Computed values

According to transition-state theory on r2SCAN+rVV10, one CH4 molecule in B/P co-doped amorphous silica (3 B and 2 P per 14 Si, Si28B6P4O75 supercell) (at one cell's bottleneck, in a ring of 5 Si, 1 B, 1 P and 7 O atoms, centred 1.93 Å from the nearest atom of the undisturbed glass, closest contact H to O 2.10 Å) (remark: not checked against measurements; the glass is a bond-switching model; uncertain by an order of magnitude or more; a real film may be far more permeable) has a log₁₀[P/(mol m⁻¹ s⁻¹ Pa⁻¹)] (that cell, dilute gas, 25 °C) of -38.5, a log₁₀[P/(mol m⁻¹ s⁻¹ Pa⁻¹)] (that cell, dilute gas, 200 °C) of -29.8, a log₁₀[P/(mol m⁻¹ s⁻¹ Pa⁻¹)] (that cell, dilute gas, 400 °C) of -25.3 and a log₁₀[P/(mol m⁻¹ s⁻¹ Pa⁻¹)] (that cell, dilute gas, 900 °C) of -20.7.